According to PBEsol, GaAl₂N₃ (space group Cm) (-0.75% biaxial strain in the (010) plane) has a hole eff. mass (directional harmonic avg.) of 0.652 mₑ, an E(ε) − E(0) of 1.561 meV atom⁻¹ and an average in-plane normal stress (+ tensile, − compressive) of -2.976 GPa.
According to r2SCAN, In₂Ga₃AlAs₆ (space group P3m1) (-0.5% biaxial strain in the (0001) plane) has a mean atomic volume of 24 Å^3/atom.
At the PBEsol level, ScInN₂ (space group Pmm2) (-0.75% biaxial strain in the (001) plane) shows a conduction-band effective mass of 0.37 mₑ.
At the SCAN level, NbReS₂Se₂ (space group P6̄m2) (-1% uniaxial strain along [1-100]) shows a D(E) averaged from about 0.2 eV below to about 0.2 eV above EF of 0.654 states/eV per atom.
According to PBE, HfZrGe₄Si₂O₁₆ (space group C2/m) (-0.75% biaxial strain in the (001) plane) (remark: doubtful: it includes the strain energy of another functional's geometry) has an E(ε) − E(0) of 4.874 meV atom⁻¹.
According to SevenNet-l3i5 (machine-learned potential), Li2O (space group Fm-3m) (+2.4% biaxial strain in the (001) plane) has a softest optical mode frequency at q = 0 (negative if unstable) of 332.1 cm⁻¹.
According to PET-OMat-S (machine-learned potential), NbNi₂Ga (space group P4/mmm) has a mean atomic volume of 13 Å^3/atom.
At the PBE level, tetragonal LaOCl (+4.5% biaxial strain in the (100) plane, other dimensions held) shows a calculated bandgap energy of 4.2 eV.
According to PET-OMat-S (machine-learned potential), PrLaAl2Si2 (space group Imm2) has a mean atomic volume of 23 Å^3/atom.
At the PBEsol level, Ga2AlSbAs2 (space group P3m1) shows a theoretical density of 4.913 g/cm³, a mean nearest-neighbor separation of 2.482 angstrom, an a-axis lattice constant of 4.114 angstrom, a c-axis lattice parameter of 10.10 angstrom and an average Sb-site bond length (4 nearest neighbors) of 2.597 angstrom.
At the RPBE level, Zr₂Sn₃S₅Se₅ (space group P3m1) shows a hole eff. mass (directional harmonic avg.) of 0.348 mₑ.
According to PBE+D3(BJ), Sn₄SSe₇ (space group Pm) has an average Sn-site bond length (6 nearest neighbors) of 2.901 angstrom.
At the PBE+D3(BJ) level, CdHgSbF (space group P6̄m2) (on the lattice of CdHgAsF) shows a D(E) averaged from about 0.2 eV below to about 0.2 eV above EF of 0.153 states/eV per atom and an average band velocity magnitude at EF of 7.238 10⁵ m/s.
At the PBEsol level, K2FCl (space group P4/mmm) shows a mean atomic volume of 26 Å^3/atom.
According to PBEsol, Pr3InN (space group Pm-3m) (+1.6% biaxial strain in the (001) plane, other dimensions held) has a net magnetization of 1.4 μB/atom.
At the SCAN level, CuAu-ordered Ga₂AsP (remark: without LO-TO splitting) shows a highest optical phonon frequency at Γ of 364 cm⁻¹.